{"compound": "In-doped Ge (Fd-3m, 8.1×10²⁰ cm⁻³, 1.85 at.% substitutional In)", "system": "periodic arrangement of neutral dopant atoms, undoped bulk r2SCAN cell dimensions, without spin-orbit coupling, E_CBM evaluated at L", "method": "r²SCAN", "remark": "the same calculation in HSE06 missed its lab check; the band edge that is followed isn't the host's outermost in this method", "calculated ΔE_g (undoped host, same hole density, jellium background) [eV]": 0.009}